Simulation summary

Task: estimate the PBEsol result for the Y-Co-Al compound YCoAl2 (space group Cmcm, orthorhombic) (in the YCoIn2 lattice) (remark: without LO-TO splitting).
Answer: top optical phonon 263 cm⁻¹

Q: What does PET-OMat-S (machine-learned potential) give for NiAs-type palladium monotelluride (uniaxially strained by +2.4% along [1-100]) (remark: without LO-TO splitting)?
A: The top optical phonon is 172 cm⁻¹.